DFT results

diamond cubic Si [Fd-3m], Bi on Si's site next to Zn on Si's site, net spin 1 μB at charge 0 and 0 μB at charge -1 by DD-r2SCAN (remark: such values missed their lab check) => E(q = 0, Req of q = -1) − E(q = 0, Req of q = 0) 0.06 eV, Huang-Rhys parameter for charge state 0, from the relaxed geometry of charge state -1 2.7, effective phonon energy at charge 0, 0/-1 configuration coordinate 22 meV, E(q = -1, Req of q = 0) − E(q = -1, Req of q = -1) 0.11 eV, Huang-Rhys parameter for charge state -1, from the relaxed geometry of charge state 0 4.2, effective phonon energy at charge -1, 0/-1 configuration coordinate 26 meV
monoclinic hafnium dioxide, substitutional C on the O site, O site in a shell of 3 Hf, mean radius 2.08 Å, charge states +4 and +3 with net moments of 0 μB and 1 μB respectively, the +3 state being metastable by hybrid DFT (HSE06) (remark: it has rearranged away from the named sites; such values missed their lab check) => E(q = +4, Req of q = +3) − E(q = +4, Req of q = +4) 1.48 eV, Huang-Rhys parameter for charge state +4, from the relaxed geometry of charge state +3 35, effective phonon energy at charge +4, +4/+3 configuration coordinate 38 meV, E(q = +3, Req of q = +4) − E(q = +3, Req of q = +3) 1.18 eV, Huang-Rhys parameter for charge state +3, from the relaxed geometry of charge state +4 28, effective phonon energy at charge +3, +4/+3 configuration coordinate 36 meV
β-trisilicon tetranitride [No. 176], substitutional Re on the Si site, N↑ − N↓ equivalent to 0 μB at q = -1 and 1 μB at q = -2, higher-lying local minimum at q = -1 by DFT (r2SCAN) (remark: one charge is never the lowest (negative U); such values missed their lab check) => E(q = -1, Req of q = -2) − E(q = -1, Req of q = -1) 0.85 eV, Huang-Rhys parameter for charge state -1, from the relaxed geometry of charge state -2 22, effective phonon energy at charge -1, -1/-2 configuration coordinate 32 meV, E(q = -2, Req of q = -1) − E(q = -2, Req of q = -2) 0.83 eV, Huang-Rhys parameter for charge state -2, from the relaxed geometry of charge state -1 22, effective phonon energy at charge -2, -1/-2 configuration coordinate 30 meV
wurtzite gallium mononitride, substitutional W on the Ga site, spin-polarized, total moment 0 μB at charge state +3 and 1 μB at charge state +2 by DFT (r2SCAN) (remark: such values missed their lab check) => E(q = +3, Req of q = +2) − E(q = +3, Req of q = +3) 0.60 eV, Huang-Rhys parameter for charge state +3, from the relaxed geometry of charge state +2 11, effective phonon energy at charge +3, +3/+2 configuration coordinate 46 meV, E(q = +2, Req of q = +3) − E(q = +2, Req of q = +2) 0.58 eV, Huang-Rhys parameter for charge state +2, from the relaxed geometry of charge state +3 11, effective phonon energy at charge +2, +3/+2 configuration coordinate 45 meV
4H-carborundum, P-H pair (P_Si–Hᵢ), at the h site of Si, total magnetic moment 1 μ_B for q = +1 and 0 μ_B for q = 0, metastable configuration for q = +1 by HISS (remark: one charge is never the lowest (negative U); such values missed their lab check) => E(q = +1, Req of q = 0) − E(q = +1, Req of q = +1) 0.90 eV, Huang-Rhys parameter for charge state +1, from the relaxed geometry of charge state 0 14, effective phonon energy at charge +1, +1/0 configuration coordinate 62 meV, E(q = 0, Req of q = +1) − E(q = 0, Req of q = 0) 0.93 eV, Huang-Rhys parameter for charge state 0, from the relaxed geometry of charge state +1 12, effective phonon energy at charge 0, +1/0 configuration coordinate 76 meV
α-quartz silicon(IV) oxide [No. 154], substitutional B on the Si site, N↑ − N↓ equivalent to 2 μB at q = +1 and 1 μB at q = 0, higher-lying local minimum at q = 0 by DFT (r2SCAN) (remark: the same atoms are lower as another defect; one charge would lose its carrier to a band; from an extrapolated curve; such values missed their lab check) => E(q = +1, Req of q = 0) − E(q = +1, Req of q = +1) 0.56 eV, Huang-Rhys parameter for charge state +1, from the relaxed geometry of charge state 0 15